DFT results

RPBE//rev-vdW-DF2 gives CH$_{2}$CH(C)O* + O* -> CHCH(C)O* + OH* on Mo (111) (remark: not checked against measurements) a Δ$_{r}$E for separately adsorbed species of -0.01 eV.
r2SCAN on r2SCAN+rVV10 geometries predicts that one H2O molecule in non-crystalline SiO$_{2}$ (remark: not checked against measurements; a learned potential made the glass) has a solution energy at the most stable site (relative to the free gas, negative if bound, median of 5 cells) of -0.32 eV.